Calculated properties

1. Si36F8O68 model of FSG (SiOF) containing 7 atom % F, reaction Si-O + H2S → Si-SH + H-O of one molecule with one Si-O bond, one 1.63-Å bond, selected as giving a low product energy, whose attacked Si carries 4 O and whose leaving O carries 2 Si set at 128° to the bond, before the molecule is present: r²SCAN+rVV10 (remark: the glass is a bond-switching model) Bader charge of the attacked Si 3.27 e, Bader charge of the leaving O -1.63 e